{"compound": "8H-silicon carbide", "method": "HSE06 hybrid DFT", "calculated Eg^dir [eV]": 3.865, "experiment": "SiC (3C, F-43m): smallest direct gap 6.0 eV (298 K)"}
{"compound": "rhombohedral Mo2N (dimolybdenum nitride)", "space_group": "R-3m", "system": "biaxial ε∥ = -1.5%, (0001) plane", "method": "PW91", "calculated Eg [eV]": 0.00, "experiment": "unstrained Mo2N (phase not stated): band gap 0 eV (a metal, no gap)"}
{"compound": "monoclinic ScAlN2", "space_group": "C2/m", "system": "uniaxial [001] strain of -1%", "method": "HSE06 hybrid DFT", "calculated Eg [eV]": 1.84}
{"compound": "Al2PAs", "space_group": "P-4m2", "method": "DFT-LDA", "V/N [Å3/atom]": 21.4}